HSE06 hybrid DFT run on CsPo in Pbam, under biaxial strain of +1% in the (001) plane finished: unit-cell edge length a = 6.395 Å, cell length b = 11.99 Å, lattice constant c = 5.192 Å, D_calc = 5.702 g/cm^3, ⟨d_NN⟩ = 3.453 Å, shortest bond length from Po to its first coordination sphere = 2.977 Å
GAM run on LiCa₅Hg₅Sn in Imm2, at the lattice parameters of LiCa₅Zn₅Sn finished: mean density of states in a window of roughly ±0.4 eV centred on E_F = 0.517 states/eV per atom
DFT (PBEsol) run on Sn2SeTe, sheet finished: ionisation energy = 4.04 eV
r2SCAN meta-GGA run on Sr₂InBi₅ in I4/mmm finished: calculated electronic band gap = 0.00 eV